r2SCAN+rVV10 gives non-crystalline Ga26Ge12Se62 (remark: a learned potential made the glass) a ρ of 4.55 g cm⁻³.